bare W(100) surface, one impact of a neutral 15 eV He atom, incident along the normal, on a line that passes 1.45 Å from W at the top and 1.70 Å from W at the top, slab at 0 K by r²SCAN molecular dynamics (remark: one trajectory, not a mean) => final kinetic energy of the remaining atoms after 113 fs 1.19 eV, potential energy change at the end of the simulation (113 fs) 1.41 eV, heat carried away to the surrounding material via damping during the entire 113 fs simulation 0.21 eV
H-terminated Si(100)-(2×1) (one H per dimer atom), one impact of a neutral 25 eV Ar atom, incident along the normal, on a line that passes 1.92 Å from Si 1.2 Å below the top and 0.14 Å from Si 2.5 Å below the top, slab at 0 K by r²SCAN molecular dynamics (remark: the slab is thin for this impact; one trajectory, not a mean) => final kinetic energy of the remaining atoms after 552 fs 2.88 eV, potential energy change at the end of the simulation (552 fs) 10.51 eV, heat carried away to the surrounding material via damping during the entire 552 fs simulation 11.35 eV
bare Pt(111) surface, one impact of a neutral 14.3 eV Xe atom, incident at 45° from the normal, on a line that passes 0.44 Å from Pt at the top and 1.89 Å from Pt at the top, slab at 0 K by r²SCAN molecular dynamics (remark: one trajectory, not a mean) => final kinetic energy of the remaining atoms after 312 fs 2.28 eV, potential energy change at the end of the simulation (312 fs) 2.66 eV, heat carried away to the surrounding material via damping during the entire 312 fs simulation 3.98 eV